Computed values

## Nb$_2$PtS$_8$Ti (space group P3m1), under an applied pressure of 1.5 GPa
r2SCAN+D3(BJ) results
density of states within about 0.4 eV of the Fermi level: 0.356 states/eV per atom

## ordered Ba$_{0.5}$Ca$_{1.5}$Rh$_3$Cu (space group R3m), uniaxial [0001] strain of -2.4%
r²SCAN results
density of states within about 0.4 eV of the Fermi level: 0.853 states/eV per atom
energy relative to the unstrained cell: 4.213 meV/atom
uniaxial stress, positive in tension: -3.240 GPa

## IrRhCoCu (space group P3m1), spins parallel
PBEsol results
density of states within about 0.4 eV of the Fermi level: 1.064 states/eV per atom
spin polarisation near the Fermi level: 3.90 %
largest spin moment on one atom: 1.766 μB

## Al$_5$Te$_6$ (space group C2/m)
r²SCAN results
density of states within about 0.4 eV of the Fermi level: 0.269 states/eV per atom
shear modulus (Hill average): 31.77 GPa
Young's modulus (Hill average): 78.90 GPa
Poisson's ratio (Hill average): 0.242
longitudinal speed of sound in a polycrystal: 4.229 km/s
transverse speed of sound in a polycrystal: 2.468 km/s

## V2Pt2Se5Te3 (space group P3m1), spins ferromagnetic
LDA results
density of states within about 0.4 eV of the Fermi level: 0.573 states/eV per atom
spin polarisation near the Fermi level: 57.74 %
largest spin moment on one atom: 1.342 μB

## Co$_4$MoTa (space group P$\bar{3}$m1)
r²SCAN results
remark: doubtful: two programs disagree under PBEsol
density of states within about 0.4 eV of the Fermi level: 1.140 states/eV per atom
largest spin moment on one atom: 1.857 μB

## HfNbTaTiC4 (space group P-1), -2.4% biaxial strain in the (100) plane, other dimensions held
PBEsol results
density of states within about 0.4 eV of the Fermi level: 0.278 states/eV per atom
energy relative to the unstrained cell: 29.69 meV/atom
mean in-plane stress, positive in tension: -19.05 GPa

## In$_2$Pd (space group I4/mcm)
BLYP results
density of states within about 0.4 eV of the Fermi level: 0.442 states/eV per atom
highest zone-centre vibration of the computed cell: 145.7 cm⁻¹

## MoNiRu$_8$Ta$_2$ (space group P3m1), lattice fixed to that of Ta$_2$MoCo$_8$Ni
PBEsol results
density of states within about 0.4 eV of the Fermi level: 0.860 states/eV per atom

## Ag$_4$S$_3$ (space group I4$_1$/amd)
LDA results
density of states within about 0.4 eV of the Fermi level: 0.390 states/eV per atom

## CrCuSe$_4$Sn (space group Imma)
PBEsol results
density of states within about 0.4 eV of the Fermi level: 0.305 states/eV per atom
spin polarisation near the Fermi level: 20.16 %
largest spin moment on one atom: 2.662 μB

## Pt2CoPdNi4Si4 (space group Amm2), -1% biaxial strain in the (001) plane
SOGGA11 results
density of states within about 0.4 eV of the Fermi level: 0.418 states/eV per atom
energy relative to the unstrained cell: 2.421 meV/atom
mean in-plane stress, positive in tension: -2.790 GPa

## Al$_6$Pt$_5$ (space group Immm)
HSE06 results
density of states within about 0.4 eV of the Fermi level: 0.261 states/eV per atom

## HfMo$_2$V$_8$W (space group P3m1), under an applied pressure of 10 GPa
r²SCAN results
density of states within about 0.4 eV of the Fermi level: 0.674 states/eV per atom

## Ga$_7$Nb$_{10}$ (space group P$\bar{3}$1m)
r²SCAN results
density of states within about 0.4 eV of the Fermi level: 0.475 states/eV per atom
shear modulus (Hill average): 95.27 GPa
Young's modulus (Hill average): 240.9 GPa
elastic constant C11: 317.6 GPa
elastic constant C12: 112.8 GPa
elastic constant C13: 91.14 GPa

## ordered Ta$_{0.5}$Nb$_{0.5}$NiSi (space group Pmn2$_1$), under an applied pressure of 16 GPa
r2SCAN+SOC results
density of states within about 0.4 eV of the Fermi level: 0.530 states/eV per atom